Simulation summary

Compound; System; Functional; Remark; +2/0 defect level depth below the conduction band edge (positive = below EC), after any hop to a lower-energy site in each charge state [eV]
O-vacancy defect in low-density a-InGaZnO4 (4.75 g cm⁻³); average of 4 O sites with 3 nearest-neighbor In; HSE06; "a learned potential made the glass; not checked against measurements; the RPA puts such levels lower in energy"; 0.31